{"compound": "KScTeSe", "space_group": "P1", "method": "rev-vdW-DF2", "formation energy [eV/atom]": -1.5}
{"compound": "Ta7Mo", "space_group": "Cmmm", "system": "(010)-plane biaxial strain: -2.4%, cell clamped out of plane", "method": "DFT-HSE06", "calculated band gap E_g [eV]": 0.0}
{"compound": "AgGa2SbTe2", "space_group": "I-4m2", "system": "on the lattice of AgGa2AsTe2", "method": "PBE0+SOC", "calculated minimum direct band gap [eV]": 1.085}
{"compound": "MgLu3Y2", "space_group": "P4/mmm", "method": "SevenNet-l3i5 (machine-learned potential)", "remark": "without LO-TO splitting", "highest Γ-point phonon frequency [cm⁻¹]": 169}
{"compound": "SnGeSTe", "space_group": "Pm", "system": "-0.5% isotropic strain within the (100) plane", "method": "DFT-PBEsol", "wavenumber of the lowest-lying optical phonon at the Brillouin zone centre (negative if imaginary) [cm⁻¹]": 52.95}
{"compound": "Sr2Pd3In", "space_group": "R-3m", "system": "lattice fixed to that of Ca2Pd3In", "method": "DFT-HSE06", "wavenumber of the lowest-lying optical phonon at the Brillouin zone centre (negative if imaginary) [cm⁻¹]": 73.67}
{"compound": "In5P2As2Sb", "space_group": "Cm", "system": "+1.6% uniaxial strain parallel to [100]", "method": "DFT-PBEsol", "strain energy [meV/atom]": 1.905, "axial stress under uniaxial loading (tensile positive) [GPa]": 1.358}
{"compound": "ordered Ba0.5Ca0.5Se3", "space_group": "Amm2", "method": "DFT-PBEsol", "Γ-point frequency of the computational cell's topmost phonon branch [cm⁻¹]": 271.9}
{"compound": "Cs2BaCl2Br2", "space_group": "I4/mmm", "system": "lattice fixed to that of Cs2PbCl2Br2", "method": "DFT-PBEsol", "remark": "without LO-TO splitting", "highest Γ-point phonon frequency [cm⁻¹]": 303}
{"compound": "MgZrIrTl", "space_group": "F-43m", "method": "SG4", "compression modulus [GPa]": 139}
{"compound": "Al5N2As2Sb", "space_group": "R3m", "method": "DFT-r2SCAN", "formation energy [eV/atom]": -0.4}
{"compound": "SrNiCl6", "space_group": "R-3m", "method": "DFT-PBEsol", "single-crystal elastic constant C44 [GPa]": 20.21, "VRH Poisson's ratio": 0.272, "polycrystalline longitudinal sound velocity [km/s]": 3.091, "polycrystalline transverse sound velocity [km/s]": 1.729, "Debye temperature from elastic constants [K]": 201.0}
{"compound": "distrontium cuprate", "space_group": "Immm", "system": "uniaxial strain ∥ [001]: +2%, transverse dimensions constant", "method": "DFT-r2SCAN", "DOS near E_F (about ±0.2 eV) [states/eV per atom]": 0.120, "strain energy [meV/atom]": 3.757, "axial stress under uniaxial loading (tensile positive) [GPa]": 4.003}
{"compound": "hafnium triselenide", "space_group": "P2_1/m", "method": "DFT-r2SCAN", "calculated band gap E_g [eV]": 0.5, "observed": "optical gap = 1.02 eV (ZrSe3 type, diffuse reflectance spectroscopy)"}
{"compound": "TiTaNb2", "space_group": "Fm-3m", "method": "DFT (LDA)", "remark": "without LO-TO splitting", "highest Γ-point phonon frequency [cm⁻¹]": 215}
{"compound": "RbBrF2", "space_group": "P6_3/mmc", "system": "shear strain of +1.5% between the [0001] and [1-100] directions", "method": "DFT (LDA)", "strain energy [meV/atom]": -0.040, "shear stress τ [GPa]": -0.041}